A C substitutional on Al in wurtzite aluminum nitride in P63mc (charge 0, spin 1/2, about Cs symmetry, nucleus: Al with 4 N at 1.87 to 1.94 Å, 2.62 Å from the atom with the most spin, mean of 2 alike) was studied in DD-PBE0 on HSE06 geometries (remark: the isotropic part lacks core polarization), where its isotropic ²⁷Al hyperfine coupling a equals 38.9 MHz and its axial ²⁷Al hyperfine coupling b (A∥ = a + 2b) equals 2.27 MHz.
Within r2SCAN on HSE06 geometries, an Y substitutional on Al in α-alumina (charge +1, spin 1/2, about C1 symmetry, nucleus: Al with 6 O at 1.84 to 1.96 Å, 1.94 Å from the atom with the most spin) (remark: the isotropic part lacks core polarization) is found to have an isotropic ²⁷Al hyperfine coupling a of -14.2 MHz and an axial ²⁷Al hyperfine coupling b (A∥ = a + 2b) of 1.28 MHz.